{"compound": "ordered WS0.75Se1.25", "space_group": "P3m1", "system": "biaxially strained by -1.2% in the (0001) plane", "method": "PET-OMAD-S+D3(BJ) (machine-learned potential)", "remark": "without LO-TO splitting", "highest optical phonon frequency at Γ [cm^-1]": 426}
{"compound": "AlZn3", "space_group": "R-3m", "system": "biaxially strained by +3% in the (0001) plane", "method": "DFT-PBEsol", "remark": "without LO-TO splitting", "highest optical phonon frequency at Γ [cm^-1]": 287}
{"compound": "Ir3Au", "space_group": "R-3m", "system": "biaxially strained by +1% in the (0001) plane", "method": "DFT (r2SCAN)", "remark": "without LO-TO splitting", "highest optical phonon frequency at Γ [cm^-1]": 201}
{"compound": "ordered BaSn0.75Ge0.25O3", "space_group": "P1", "method": "r²SCAN+D3(BJ)-ATM", "remark": "doubtful: it includes the strain energy of another functional's geometry", "energy relative to the composition-weighted average of BaGeO3 and BaSnO3 in their P212121 forms [meV/atom]": 13.52}
{"compound": "AgCr4NiS8", "space_group": "F-43m", "method": "DFT (r2SCAN)", "remark": "doubtful", "lowest zone-centre optic mode frequency (negative when imaginary) [cm^-1]": 94.77}
{"compound": "ScGa2N3", "space_group": "Imm2", "method": "PET-OMat-S (machine-learned potential)", "cell volume per atom [Å³ per atom]": 13}
{"compound": "GaSnSe3", "space_group": "P-31m", "method": "rVV10", "cell volume per atom [Å³ per atom]": 27}
{"compound": "half-Heusler TiNiGe", "space_group": "F-43m", "method": "DFT-PBEsol", "bulk modulus [GPa]": 161}
{"compound": "FrNS3", "space_group": "R3m", "method": "DFT (r2SCAN)", "a [angstrom]": 7.374, "lattice constant c [angstrom]": 9.705, "mass density [g/cm3]": 3.631, "mean nearest-neighbour (NN) spacing [angstrom]": 2.046}
{"compound": "Na2AcYTe2S2", "space_group": "P2/m", "method": "MS0", "remark": "doubtful", "electron band mass [m_0]": 0.47}
{"compound": "Al2B2As3P", "space_group": "Pm", "method": "DFT-PBEsol", "bulk modulus [GPa]": 96}
{"compound": "ordered Sc0.5In0.5N", "space_group": "C2/m", "method": "PET-OMat-S (machine-learned potential)", "cell volume per atom [Å³ per atom]": 12}
{"compound": "TiRu2AgAl2", "space_group": "Cmmm", "method": "DFT-PBEsol", "lowest zone-centre optic mode frequency (negative when imaginary) [cm^-1]": 124.3}
{"compound": "ordered Cs0.5K0.5H", "space_group": "R3m", "system": "at the lattice parameters of CsRbH2", "method": "DFT (r2SCAN)", "mean nearest-neighbour (NN) spacing [angstrom]": 3.026, "average of the 6 shortest interatomic distances from the K site [angstrom]": 2.980}
{"compound": "HfWRuC", "space_group": "P-6m2", "method": "OFR2", "cell volume per atom [Å³ per atom]": 14}
{"compound": "Cu2ZnGeTe4", "space_group": "I-4", "system": "uniaxial [100] strain of +2%", "method": "DFT-PBEsol", "remark": "without LO-TO splitting", "highest optical phonon frequency at Γ [cm^-1]": 210}
{"compound": "GaSiCN", "space_group": "P3m1", "method": "DFT (r2SCAN)", "formation enthalpy [eV per atom]": -0.5}
{"compound": "CsRb2Au3Sb2", "space_group": "R-3m", "system": "at the lattice parameters of CsRb2Au3As2", "method": "DFT (LDA)", "computed E_g [eV]": 0.6}
{"compound": "CoFeB2", "space_group": "Amm2", "method": "DFT-PBEsol", "remark": "without LO-TO splitting", "highest optical phonon frequency at Γ [cm^-1]": 700}
{"compound": "HfPdAgSi2", "space_group": "I-4m2", "system": "on the lattice of HfPdCuSi2", "method": "WC", "DOS near E_F (about ±0.2 eV) [states/eV per atom]": 0.280}
{"compound": "Sr2Ca2Mg2AsP3", "space_group": "Cm", "system": "+2.25% shear strain between [001] and [010]", "method": "MACE-MPA-0 (machine-learned potential)", "lowest zone-centre optic mode frequency (negative when imaginary) [cm^-1]": 70.19}
{"compound": "ordered YSi0.75Ge0.25", "space_group": "Cm", "method": "DFT-PBEsol", "formation enthalpy [eV per atom]": -0.9}
{"compound": "V2Cu2C", "space_group": "R-3m", "method": "DFT-PBEsol", "bulk modulus [GPa]": 178}
{"compound": "10H-ZnS", "system": "biaxially strained by -1.6% in the (0001) plane", "method": "AM05", "computed minimum direct band gap [eV]": 2.174, "lab value": "unstrained ZnS (sphalerite, F-43m): band gap = 3.6 eV"}